First-principles data

| Compound | Case | Theory | Remark | Result |
|---|---|---|---|---|
| an isolated pair of neutral Lu and Au atoms | lowest electronic state found, head-on collision, by centre-of-mass energy | scalar-relativistic LDA | not checked against measurements | classical turning point at 1 eV 1.871 angstrom; classical turning point at 3 eV 1.808 angstrom; classical turning point at 10 eV 1.666 angstrom; classical turning point at 30 eV 1.471 angstrom; classical turning point at 100 eV 1.219 angstrom; classical turning point at 300 eV 0.991 angstrom |
| borophosphosilicate glass with three B and two P to 14 Si (modelled as Si28B6P4O75) | reaction Si-O + HF → Si-F + H-O of one molecule with one Si-O bond, lowest found in a search over such bonds | rev-vdW-DF2 on r²SCAN+rVV10 geometries | barely checked against measurements; the glass is a bond-switching model; probably about 0.2 eV too low, to judge by coupled cluster on molecules | transition state energy E_TS (referenced to the free gas and pristine glass) 0.62 eV |